Pd₇AgGe₂ in I4/mmm by r²SCAN => absorption of a small sphere in water (400 to 700 nm) 20 μm²/μm³, absorption of a small sphere in water (700 to 1350 nm) 4.7 μm²/μm³
YZrAg₆ in Pmm2 by r²SCAN => absorption of a small sphere in water (400 to 700 nm) 23 μm²/μm³, absorption of a small sphere in water (700 to 1350 nm) 6.0 μm²/μm³
Mg₄IrPdSi₂ in P6̄m2 by r²SCAN => absorption of a small sphere in water (400 to 700 nm) 16 μm²/μm³, absorption of a small sphere in water (700 to 1350 nm) 6.1 μm²/μm³
La₂Pt₄AgSb₃ in P4̄m2 by r²SCAN => absorption of a small sphere in water (400 to 700 nm) 16 μm²/μm³, absorption of a small sphere in water (700 to 1350 nm) 7.1 μm²/μm³